Computed values

Within DFT-r2SCAN, HfNi5 (space group P6/mmm) is found to have a formation energy of -0.27 eV/atom. Within DFT-r2SCAN, the (0001) surface of Mo6C5 (space group P63/mmc) is found to have a work function of 4.75 eV.